First-principles data

formula	symmetry	method	net magnetic moment [μB per atom]
CoSnF6	R-3	MVS	0.38